Simulation summary

rev-vdW-DF2//r²SCAN+rVV10 run on LaF3 (0001), reaction La* + 3 F* + 2 Al(CH3)3(g) → La vacancy + LaF(CH3)2(g) + 2 AlF(CH3)2(g) at a top La atom (originally bonded to 9 F), 1.33 nm^2 surface supercell (remark: r2SCAN+rVV10 missed its lab check on which materials etch) finished: overall reaction energy per atom removed = 6.76 eV